First-principles data

4H-silicon carbide in P63mc, tantalum-on-silicon substitution, 4H polytype, charge -1, spin 1, on the quasi-cubic site of Si, about C3v symmetry, nucleus: Si with 4 C at 1.83 to 1.90 Å, 3.14 Å from the atom with the most spin, mean of 6 alike by DD-PBE0 on HSE06 geometries (remark: the isotropic part lacks core polarization) → isotropic hyperfine interaction with the ²⁹Si nucleus -27.1 MHz, axial component b of the ²⁹Si hyperfine tensor (A∥ = a + 2b) -1.13 MHz
diamond cubic silicon in Fd-3m, platinum substitutional paired with a selenium substitutional, charge +1, spin 1/2, about C1 symmetry, nucleus: Si with 3 Si at 2.33 to 2.37 Å and 1 Pt at 2.34 Å, 2.34 Å from the atom with the most spin by r²SCAN on HSE06 geometries (remark: sensitive to the k-mesh; rough, as it's sensitive to the k-mesh; the isotropic part lacks core polarization) → isotropic hyperfine interaction with the ²⁹Si nucleus -94.5 MHz, axial component b of the ²⁹Si hyperfine tensor (A∥ = a + 2b) -20.7 MHz